Calculated properties

- In3Al2As3Sb2 in Imm2: PET-MAD-S 1.6+D3(BJ) (machine-learned potential) Voigt–Reuss–Hill shear modulus 26.68 GPa, aggregate Young's modulus Y (VRH) 69.10 GPa, polycrystalline Poisson's ratio ν (Hill average) 0.295, Vickers hardness (empirical model) 4.028 GPa, polycrystalline longitudinal sound velocity 4.239 km s⁻¹, polycrystalline transverse sound velocity 2.286 km s⁻¹